{"formula": "HgZnSe2", "sg": "P-4m2", "case": "As substituting for Se, 1 in 16", "xc": "GGA-PBEsol", "calculated energy separation between the highest filled and lowest empty states [eV]": 0.000}
{"formula": "rhombohedral Nb2CuAl3", "sg": "No. 166", "case": "neutral copper-on-aluminum antisite defect, 24 atoms per supercell", "xc": "HSE", "calculated energy separation between the highest filled and lowest empty states [eV]": 0.000}